Relaxed structures from a DFT study of interstitial Zn at the As core of the Frank partial of vacancy type in GaAs (F-43m)

They can include metastable forms and reference structures, such as a clean host or a free molecule. Learned potentials proposed many of the starting structures, and made any amorphous part.

The defect in the dipole's cell (As308Ga308Zn, charge +2), relaxed in r2SCAN:
617
Lattice="21.3215 -21.2769 -1.8854 20.0624 21.2769 1.9412 0 0 16.0337" pbc="T T T"
As 23.964 -11.877 0.042
Ga 26.279 -11.045 0.016
As 26.288 -8.59 0.023
As 19.374 -8.496 0.046
As 12.434 -7.93 0.05
Ga 21.696 -7.754 0.041
Ga 28.535 -7.627 -0.004
As 33.071 -7.471 0.023
Ga 14.808 -7.399 0.04
Ga 7.852 -6.668 0.045
Ga 35.274 -6.262 0.047
As 21.706 -5.309 0.039
As 28.514 -5.22 0.015
As 14.838 -4.966 0.032
Ga 24.008 -4.547 0.03
As 7.885 -4.202 0.046
Ga 30.554 -3.889 0.029
As 35.277 -3.738 0.046
Ga 3.349 -2.969 0.028
As 24.105 -2.114 0.028
Ga 29.545 -1.705 0.031
Ga 26.369 -1.23 0.013
As 3.497 -0.483 0.032
As 37.702 -0.356 0.048
As 19.102 -18.343 0.09
Ga 21.486 -17.58 0.095
As 21.58 -15.117 0.068
Ga 23.934 -14.338 0.055
Ga 16.943 -14.096 0.067
As 16.997 -11.629 0.053
Ga 19.341 -10.946 0.054
Ga 12.427 -10.393 0.055
Ga 17.187 -4.34 0.053
Ga 10.252 -3.695 0.059
Ga 37.635 -2.851 0.053
As 17.238 -1.92 0.061
As 10.314 -1.228 0.12
Ga 19.561 -1.18 0.053
Ga 8.198 0.125 0.119
Ga 12.696 -0.724 0.177
Ga 10.953 3.384 0.531
As 12.732 1.638 0.924
Ga 9.523 7.377 1.728
As 9.588 9.895 1.794
Ga 29.719 -10.699 1.946
As 7.365 6.117 1.909
As 14.093 7.666 1.918
As 16.312 11.03 1.947
Ga 11.689 11.315 1.902
Ga 27.469 -14.303 2.016
As 27.482 -11.808 2.014
Ga 22.808 -11.042 2.047
As 22.836 -8.585 2.043
As 29.779 -8.221 1.993
Ga 25.145 -7.769 2.028
Ga 31.892 -6.799 2.025
As 25.148 -5.319 2.032
Ga 20.611 -4.46 2.049
Ga 27.409 -4.395 2.015
As 31.889 -4.29 2.03
As 4.469 -3.863 2.039
Ga 34.051 -2.938 2.041
As 20.694 -2.023 2.047
As 27.727 -1.964 2.021
Ga 23.003 -1.255 2.037
As 34.057 -0.311 2.037
Ga 38.944 0.454 2.046
Ga 31.868 0.99 2.028
As 23.018 1.172 2.048
Ga 25.321 1.95 2.033
As 4.965 2.796 2.027
As 32.155 3.471 2.02
Ga 34.539 4.029 2.02
As 25.31 4.356 2.023
Ga 27.655 4.925 2.019
Ga 20.847 5.306 2.033
As 34.652 6.516 2.006
As 27.733 7.357 2.003
As 20.861 7.743 2
Ga 30.11 7.86 2.004
Ga 23.176 8.477 2
Ga 16.35 8.591 1.973
As 30.126 10.318 1.993
As 23.191 10.918 1.982
Ga 25.53 11.591 1.987
Ga 18.622 11.869 1.963
As 25.552 14.036 1.978
As 18.637 14.323 1.952
Ga 20.978 15.101 1.963
As 21.04 17.561 1.956
As 22.672 -18.409 2.105
Ga 17.931 -17.486 2.09
As 25.123 -15.151 2.057
As 18.059 -15.006 2.074
Ga 20.418 -14.273 2.071
As 20.474 -11.81 2.059
As 13.545 -11.334 2.051
Ga 15.898 -10.722 2.061
As 15.922 -8.274 2.054
As 8.962 -7.584 2.053
Ga 18.268 -7.629 2.054
Ga 11.324 -7.025 2.069
As 18.297 -5.192 2.055
As 11.347 -4.564 2.094
Ga 13.743 -4.162 2.054
Ga 6.848 -3.218 2.055
As 13.796 -1.757 2.091
Ga 16.153 -1.104 2.088
As 7.017 -0.705 2.115
Ga 4.722 0.298 2.058
As 16.29 1.299 2.097
Ga 18.56 2.101 2.07
Ga 7.381 3.554 2.058
As 18.551 4.529 2.057
Ga 13.995 5.281 2.183
As 11.592 4.711 2.695
As 12.785 1.482 3.412
As 10.835 6.87 3.694
Ga 12.903 8.271 3.909
As 12.891 10.701 3.922
Ga 15.134 11.774 3.948
As 15.146 14.247 3.939
As 17.497 17.596 3.945
As 19.963 20.874 3.943
As 23.962 -11.875 4.049
Ga 26.277 -11.045 4.023
As 26.285 -8.589 4.028
As 12.463 -7.972 4.044
Ga 28.526 -7.614 3.991
As 33.072 -7.475 4.032
As 28.508 -5.211 4.013
Ga 24.012 -4.549 4.041
Ga 30.552 -3.888 4.027
As 35.275 -3.739 4.044
Ga 3.328 -2.974 4.034
As 24.105 -2.115 4.048
Ga 29.542 -1.705 4.01
Ga 26.37 -1.236 4.037
As 3.44 -0.487 4.027
As 37.699 -0.355 4.047
Ga 1.119 0.396 4.008
As 30.531 0.492 4.037
Ga 35.351 0.513 4.029
Ga 21.895 2.017 4.048
Ga 15.111 2.119 4.027
As 35.614 3.044 4.027
Ga 3.739 3.651 4.002
As 28.737 4.111 4.044
As 21.93 4.45 4.042
Ga 31.124 4.474 4.037
Ga 24.237 5.19 4.045
As 31.214 6.932 4.014
Ga 33.575 7.481 4.009
As 24.284 7.618 4.003
As 17.449 7.784 3.995
Ga 26.623 8.268 3.988
Ga 19.751 8.589 4.002
As 26.645 10.701 3.985
As 19.75 11.032 3.975
Ga 29.018 11.236 3.998
Ga 22.079 11.788 3.983
As 22.108 14.242 3.973
Ga 24.459 14.944 3.985
Ga 17.466 15.129 3.953
Ga 19.865 18.397 3.955
As 19.099 -18.341 4.098
Ga 21.483 -17.577 4.105
As 21.579 -15.115 4.078
Ga 23.934 -14.336 4.064
Ga 16.943 -14.102 4.079
As 16.998 -11.635 4.07
Ga 19.344 -10.948 4.065
Ga 12.444 -10.419 4.056
As 19.377 -8.497 4.062
Ga 21.7 -7.755 4.052
Ga 14.824 -7.395 4.072
Ga 7.858 -6.663 4.058
Ga 35.272 -6.263 4.051
As 21.709 -5.31 4.056
As 14.858 -4.96 4.076
Ga 17.205 -4.343 4.068
As 7.891 -4.19 4.068
Ga 37.631 -2.851 4.058
As 17.295 -1.922 4.069
Ga 19.601 -1.174 4.056
Ga 12.688 -0.854 4.073
As 26.396 1.145 4.055
As 19.601 1.258 4.087
As 8.553 2.568 4.104
As 15.195 4.507 4.119
Ga 17.466 5.357 4.066
Ga 10.26 -3.682 4.156
Ga 8.207 0.066 4.162
Ga 11.032 2.97 4.324
As 10.33 -1.251 4.777
Ga 28.612 1.821 4.803
Ga 9.52 7.334 5.806
As 9.598 9.867 5.815
Ga 29.704 -10.662 5.935
As 7.331 6.14 5.903
Ga 11.686 11.31 5.921
Ga 27.47 -14.3 6.045
As 27.482 -11.802 6.024
As 29.772 -8.191 5.986
Ga 25.149 -7.77 6.038
Ga 31.888 -6.779 6.025
As 25.153 -5.32 6.043
Ga 27.414 -4.397 6.024
As 31.886 -4.271 6.035
As 4.456 -3.858 6.042
Ga 34.067 -2.948 6.048
As 27.746 -1.967 6.031
As 13.879 -1.607 6.048
As 34.124 -0.338 6.045
Ga 4.635 0.331 6.033
Ga 31.931 0.868 6.036
As 4.936 2.815 6.01
As 32.154 3.407 6.028
Ga 7.346 3.6 6.048
Ga 34.527 4.019 6.029
As 25.344 4.336 6.035
Ga 27.675 5.054 6.028
Ga 20.836 5.298 6.049
As 34.651 6.506 6.016
As 27.717 7.45 6.012
As 13.991 7.505 5.95
As 20.873 7.737 6
Ga 30.112 7.873 6.014
Ga 16.26 8.516 5.987
Ga 23.186 8.48 6.004
As 30.136 10.325 6.004
As 23.194 10.919 5.989
As 16.28 10.976 5.96
Ga 25.539 11.575 5.996
Ga 18.595 11.84 5.974
As 25.559 14.027 5.989
As 18.62 14.301 5.962
Ga 20.962 15.088 5.972
As 21.023 17.55 5.965
As 22.676 -18.404 6.114
Ga 17.933 -17.487 6.102
As 25.124 -15.144 6.072
As 18.06 -15.007 6.086
Ga 20.419 -14.273 6.083
As 20.476 -11.81 6.07
As 13.548 -11.336 6.068
Ga 22.81 -11.043 6.058
Ga 15.9 -10.72 6.079
As 22.84 -8.585 6.055
As 15.926 -8.269 6.082
As 8.973 -7.587 6.059
Ga 18.271 -7.624 6.071
Ga 11.358 -7.113 6.059
As 18.295 -5.187 6.08
As 11.411 -4.682 6.06
Ga 20.609 -4.458 6.065
Ga 13.751 -4.047 6.067
Ga 6.823 -3.19 6.068
As 20.68 -2.022 6.076
Ga 22.989 -1.259 6.057
Ga 16.227 -1.045 6.065
As 6.895 -0.654 6.098
Ga 38.931 0.456 6.057
As 22.931 1.168 6.073
As 16.136 1.36 6.104
Ga 25.216 1.908 6.051
Ga 18.455 2.11 6.073
As 18.537 4.536 6.083
Ga 14.016 5.066 6.161
As 12.048 3.503 6.532
As 10.359 -1.214 7.313
Ga 28.616 1.826 7.274
As 10.693 6.876 7.849
Ga 12.683 -0.53 7.88
Ga 12.842 8.207 7.947
As 12.874 10.661 7.93
As 15.137 14.242 7.947
Ga 26.279 -11.043 8.037
As 26.289 -8.588 8.04
Ga 28.531 -7.614 8.006
As 33.066 -7.449 8.036
As 28.511 -5.21 8.025
Ga 30.554 -3.885 8.04
Ga 10.273 -3.646 7.957
Ga 3.332 -2.961 8.042
Ga 29.544 -1.703 8.043
Ga 26.373 -1.235 8.035
As 3.439 -0.473 8.041
Ga 8.305 0.173 7.972
Ga 1.118 0.401 8.024
As 30.533 0.494 8.036
As 26.405 1.145 8.034
As 35.616 3.044 8.037
Ga 3.745 3.661 8.01
As 28.739 4.119 8.015
Ga 31.127 4.475 8.018
Ga 24.231 5.187 8.023
As 31.217 6.933 8.016
Ga 33.579 7.48 8.018
As 24.28 7.616 8.013
As 17.471 7.8 7.984
Ga 26.62 8.265 8.032
Ga 19.768 8.597 7.992
As 26.644 10.698 8.01
As 19.758 11.038 7.979
Ga 29.017 11.233 8.008
Ga 15.114 11.76 7.955
Ga 22.084 11.793 7.989
As 22.11 14.245 7.979
Ga 24.46 14.949 7.985
Ga 17.459 15.126 7.961
As 17.49 17.596 7.953
Ga 19.858 18.399 7.964
As 19.952 20.878 7.957
As 19.105 -18.341 8.109
Ga 21.49 -17.577 8.116
As 21.581 -15.116 8.089
Ga 23.934 -14.337 8.079
Ga 16.946 -14.099 8.091
As 23.964 -11.876 8.061
As 17.003 -11.632 8.083
Ga 19.347 -10.945 8.077
Ga 12.443 -10.426 8.077
As 19.381 -8.494 8.075
As 12.464 -7.976 8.072
Ga 21.703 -7.754 8.062
Ga 14.812 -7.35 8.079
Ga 7.868 -6.65 8.059
Ga 35.272 -6.254 8.061
As 21.712 -5.308 8.067
As 14.835 -4.896 8.092
Ga 24.015 -4.549 8.051
Ga 17.19 -4.309 8.079
As 7.907 -4.175 8.052
As 35.275 -3.733 8.061
Ga 37.632 -2.848 8.07
As 24.108 -2.115 8.058
As 17.256 -1.884 8.099
Ga 19.57 -1.159 8.083
As 37.701 -0.353 8.07
Ga 35.353 0.514 8.061
As 19.525 1.274 8.105
Ga 21.84 2.019 8.082
As 8.539 2.824 8.087
As 21.921 4.451 8.057
Ga 17.454 5.382 8.097
Ga 15.041 2.126 8.163
As 15.195 4.523 8.186
As 12.636 1.868 8.331
Ga 10.577 4.413 8.271
Ga 9.453 7.598 9.796
As 14.118 7.653 9.936
As 9.524 10.046 9.874
Ga 11.682 11.348 9.917
Ga 29.664 -10.599 10.003
As 29.754 -8.147 10.031
Ga 25.15 -7.771 10.049
Ga 11.343 -7.013 10.039
Ga 31.889 -6.773 10.043
As 11.362 -4.55 9.999
Ga 27.414 -4.397 10.037
As 31.885 -4.27 10.048
As 4.483 -3.841 10.042
Ga 6.86 -3.168 10.046
As 27.735 -1.967 10.043
As 13.694 -1.464 10.011
As 7.035 -0.634 9.996
Ga 4.725 0.326 10.008
Ga 31.871 0.99 10.046
Ga 25.304 1.948 10.048
As 4.937 2.825 10.035
As 32.158 3.472 10.037
Ga 34.542 4.028 10.04
As 25.307 4.354 10.043
Ga 27.653 4.924 10.038
As 7.347 6.205 9.955
As 34.655 6.514 10.029
As 27.732 7.356 10.021
As 20.863 7.744 10.008
Ga 30.111 7.858 10.022
Ga 23.178 8.479 10.012
Ga 16.364 8.597 9.984
As 30.133 10.316 10.013
As 23.196 10.922 9.996
As 16.315 11.033 9.963
Ga 25.536 11.599 10.002
Ga 18.624 11.871 9.98
As 25.565 14.047 9.991
As 18.635 14.324 9.969
Ga 20.975 15.103 9.98
As 21.029 17.562 9.972
As 22.683 -18.407 10.13
Ga 17.935 -17.49 10.111
As 25.118 -15.148 10.091
As 18.062 -15.01 10.095
Ga 20.42 -14.275 10.093
Ga 27.453 -14.29 10.063
As 20.478 -11.813 10.08
As 27.469 -11.789 10.052
As 13.548 -11.333 10.085
Ga 22.811 -11.044 10.068
Ga 15.897 -10.707 10.082
As 22.841 -8.588 10.064
As 15.92 -8.25 10.08
As 8.975 -7.566 10.064
Ga 18.267 -7.611 10.076
As 25.154 -5.321 10.053
As 18.287 -5.172 10.083
Ga 20.606 -4.45 10.071
Ga 13.706 -3.935 10.065
Ga 34.052 -2.93 10.059
As 20.678 -2.012 10.083
Ga 22.992 -1.252 10.065
Ga 16.097 -1.024 10.076
As 34.062 -0.307 10.056
Ga 38.945 0.456 10.072
As 22.994 1.175 10.063
Ga 18.412 2.114 10.124
Ga 7.324 3.643 10.059
As 18.53 4.54 10.102
Ga 20.832 5.306 10.065
As 16.095 1.375 10.212
Ga 14.006 5.267 10.177
As 11.581 4.753 10.594
As 10.316 -1.18 11.495
As 10.868 6.923 11.647
Ga 12.932 8.312 11.907
As 12.899 10.734 11.924
Ga 28.514 -7.592 12.039
As 33.071 -7.454 12.046
Ga 10.253 -3.639 11.988
Ga 3.353 -2.958 12.045
Ga 29.547 -1.703 12.033
As 3.503 -0.472 12.032
Ga 8.202 0.136 12.04
Ga 1.159 0.397 12.027
As 35.617 3.044 12.048
Ga 3.749 3.653 12.034
As 31.216 6.934 12.032
Ga 33.579 7.482 12.034
As 24.283 7.621 12.019
As 17.471 7.79 12.003
Ga 26.623 8.274 12.003
Ga 19.768 8.592 12.011
As 26.65 10.708 12
As 19.761 11.039 11.989
Ga 29.024 11.249 12.011
Ga 15.144 11.793 11.96
Ga 22.088 11.797 11.997
As 15.15 14.263 11.953
As 22.119 14.253 11.986
Ga 24.471 14.962 11.994
Ga 17.471 15.139 11.969
As 17.5 17.605 11.963
Ga 19.868 18.404 11.975
As 19.965 20.881 11.974
As 19.106 -18.344 12.12
Ga 21.491 -17.583 12.129
As 21.578 -15.12 12.101
Ga 23.929 -14.34 12.093
Ga 16.942 -14.103 12.094
As 23.957 -11.878 12.076
As 16.999 -11.635 12.082
Ga 26.267 -11.042 12.056
Ga 19.343 -10.946 12.081
Ga 12.439 -10.384 12.076
As 26.282 -8.585 12.057
As 19.377 -8.495 12.075
As 12.444 -7.923 12.058
Ga 21.7 -7.754 12.068
Ga 14.798 -7.327 12.067
Ga 7.861 -6.646 12.066
Ga 35.276 -6.252 12.066
As 21.71 -5.309 12.069
As 28.502 -5.195 12.05
As 14.807 -4.87 12.067
Ga 24.013 -4.549 12.058
Ga 17.171 -4.305 12.082
As 7.891 -4.169 12.061
Ga 30.555 -3.885 12.055
As 35.277 -3.731 12.061
Ga 37.635 -2.847 12.077
As 24.107 -2.116 12.064
As 17.208 -1.882 12.083
Ga 19.537 -1.162 12.077
Ga 26.373 -1.236 12.055
Ga 12.644 -0.526 12.068
As 37.703 -0.353 12.071
As 30.534 0.494 12.054
Ga 35.354 0.514 12.052
As 26.403 1.144 12.06
As 19.554 1.269 12.098
Ga 21.861 2.019 12.057
As 8.521 2.648 12.08
As 28.741 4.114 12.06
As 21.924 4.453 12.065
Ga 31.128 4.476 12.054
Ga 24.234 5.191 12.063
Ga 17.405 5.359 12.1
Ga 14.89 2.147 12.247
As 15.108 4.531 12.188
Ga 10.949 3.21 12.379
Ga 28.616 1.825 12.814
As 12.641 1.658 13.147
Ga 9.54 7.402 13.738
Zn 10.4 -1.143 13.837
As 9.584 9.921 13.817
As 7.374 6.142 13.927
As 14.108 7.658 13.937
Ga 11.685 11.338 13.917
As 27.486 -11.814 14.046
Ga 29.71 -10.679 13.962
As 29.775 -8.205 14.017
As 11.346 -4.56 14.047
As 4.973 2.808 14.046
As 32.155 3.408 14.045
Ga 34.527 4.019 14.049
As 25.35 4.338 14.047
Ga 27.681 5.06 14.042
As 34.651 6.508 14.039
As 27.719 7.457 14.028
As 20.872 7.74 14.02
Ga 30.114 7.883 14.029
Ga 23.187 8.483 14.022
Ga 16.356 8.596 13.997
As 30.138 10.337 14.019
As 23.197 10.923 14.005
As 16.318 11.035 13.972
Ga 25.542 11.582 14.01
Ga 18.627 11.875 13.989
As 25.564 14.036 13.999
As 18.64 14.328 13.977
Ga 20.982 15.106 13.987
As 21.044 17.566 13.979
As 22.692 -18.41 14.137
Ga 17.931 -17.489 14.117
As 25.136 -15.156 14.09
As 18.057 -15.009 14.101
Ga 20.415 -14.274 14.1
Ga 27.486 -14.317 14.053
As 20.473 -11.811 14.086
As 13.539 -11.316 14.084
Ga 22.804 -11.041 14.077
Ga 15.893 -10.713 14.078
As 22.836 -8.585 14.072
As 15.913 -8.261 14.062
Ga 25.144 -7.765 14.06
As 8.967 -7.572 14.072
Ga 18.261 -7.622 14.076
Ga 11.333 -7.019 14.063
Ga 31.891 -6.788 14.05
As 25.152 -5.317 14.062
As 18.282 -5.185 14.074
Ga 20.599 -4.459 14.071
Ga 27.411 -4.388 14.056
As 31.889 -4.278 14.059
Ga 13.714 -4.016 14.1
As 4.475 -3.853 14.055
Ga 6.848 -3.192 14.077
Ga 34.068 -2.951 14.068
As 20.66 -2.024 14.072
As 27.749 -1.961 14.055
As 13.732 -1.572 14.11
Ga 22.976 -1.26 14.064
Ga 16.119 -1.047 14.109
As 7.015 -0.666 14.09
As 34.123 -0.34 14.064
Ga 4.719 0.312 14.053
Ga 38.949 0.454 14.077
Ga 31.932 0.869 14.055
As 22.944 1.167 14.061
Ga 25.226 1.91 14.051
Ga 18.466 2.105 14.121
Ga 7.39 3.59 14.07
As 18.517 4.535 14.1
Ga 20.821 5.301 14.066
As 16.151 1.359 14.184
Ga 13.961 5.267 14.201
As 11.556 4.692 14.598
Ga 28.617 1.827 15.286
As 10.872 6.873 15.679
Ga 12.924 8.303 15.911
As 12.894 10.727 15.931
Ga 1.158 0.393 16.043
As 26.404 1.149 16.045
Ga 3.766 3.644 16.037
As 28.74 4.119 16.029
Ga 31.128 4.478 16.033
Ga 24.239 5.192 16.034
As 31.215 6.936 16.031
Ga 33.574 7.493 16.035
As 24.282 7.621 16.031
As 17.473 7.796 16.012
Ga 26.622 8.272 16.049
Ga 19.771 8.594 16.018
As 26.646 10.706 16.026
As 19.761 11.039 15.998
Ga 29.019 11.246 16.022
Ga 15.141 11.792 15.968
Ga 22.087 11.795 16.007
As 22.116 14.249 15.995
As 15.149 14.264 15.962
Ga 24.467 14.952 16.001
Ga 17.472 15.139 15.978
As 17.503 17.606 15.97
Ga 19.875 18.403 15.981
As 19.982 20.88 15.975
As 30.531 0.493 16.052
Ga 35.353 0.511 16.077
As 19.61 1.251 16.093
Ga 21.901 2.015 16.083
As 8.566 2.634 16.131
As 35.615 3.042 16.054
As 21.932 4.45 16.062
Ga 17.42 5.368 16.107
Ga 15.077 2.159 16.233
As 15.123 4.55 16.19
